Simulation summary

At the r2SCAN with spin–orbit coupling level, BaYMn₂S₅ in P4/mmm, tetragonal shows a Mn orbital magnetic moment (spin quantization axis along c) of 0.000 Bohr magnetons and a Mn orbital magnetic moment (spin quantization axis along a) of 0.007 Bohr magnetons.
At the r2SCAN+U level, SrMo3O6(PO4)2 in P21/m (at 300 K) shows a κph ∥ b of 2.7 W m⁻¹ K⁻¹ and a κL,c of 2.1 W m⁻¹ K⁻¹.
According to r2SCAN with spin–orbit coupling, Y2HfCo2 in Immm has a magnetocrystalline anisotropy constant of 0.81 MJ/m³ and a magnetocrystalline energy of 0.26 meV per magnetic atom.
At the r2SCAN+rVV10 and r2SCAN level, MgZnSe₂ in Pmn2₁, orthorhombic shows a m_pol (holes) of 1.0 mₑ.
According to r2SCAN with spin–orbit coupling, MgMnSe₂ in R3̄m, rhombohedral has a local orbital moment on Mn with [0.50 1 0.21] as the spin quantisation axis of 0.012 Bohr magnetons and a local orbital moment on Mn with [0.50 1 −0.15] as the spin quantisation axis of 0.012 Bohr magnetons.
At the r²SCAN level, Ba₄Zn₃Ga₂ in C2/m, monoclinic shows a cell volume per atom of 31.3 Å³ per atom.
According to r2SCAN+rVV10, Na₃MnNp₂Se₆ in C2/m, monoclinic has an energy above the hull (EAH) of 9 meV per atom.
According to r2SCAN with spin–orbit coupling, CrAsO4 in Cmmm has a magnetocrystalline anisotropy constant of 0.0046 MJ/m³ and a magnetocrystalline energy of 0.0016 meV per magnetic atom.